Simulation summary

At the DD-PBE0 on HSE06 geometries level, the Rh interstitial in β-Si3N4 (space group P63/m, no. 176) (charge 0, spin 1/2, about C1 symmetry, nucleus: Rh with 4 N at 2.38 to 2.58 Å and 2 Si at 2.52 to 2.72 Å, part of the defect and with the most spin) shows a ∫(ρ↑ − ρ↓) dV over the atom's Voronoi cell of 0.881 electrons.
According to r2SCAN with HSE06 band edges, Nb on Ta's site in ferroelectric LiTaO3 (space group R3c) (remark: a further charge may be stable) has a minimum stable charge state of -1 e.
Experimentally, ZnS (phase not stated) has a defect level above the valence band of 550 meV (for P, acceptor). According to HSE06, substitutional P on the Zn site in sphalerite (ZnS) (remark: the host's gap may be too narrow) has an ε(3+/1+) − E_v of 0.90 eV, an E_c − ε(3+/1+) of 2.48 eV, an ε(1+/0) − E_v of 1.91 eV, an E_c − ε(1+/0) of 1.47 eV, an ε(0/1-) − E_v of 2.61 eV and an E_c − ε(0/1-) of 0.77 eV.
According to r²SCAN, Si_C at the Si core of the 90° Shockley partial dislocation in SiC (space group F-43m, no. 216) (Burgers vector 1/6⟨112⟩, line along ⟨110⟩, glide plane (111), core structure: glide set, with the double-period reconstruction, one defect per 12.3 Å of line) has a distance between Si and its closest neighboring atom at the core, charge 0 of 2.19 angstrom, a Loewdin partial charge of the silicon atom at the dislocation core, for overall defect charge 0 of -0.23 e, a distance of the lowest-energy site from the dislocation core centre, charge state 0 of 3.1 angstrom and an excess Voronoi volume, in the undecorated dislocation core, of the lowest-energy site for defect charge 0 of 11.9 %.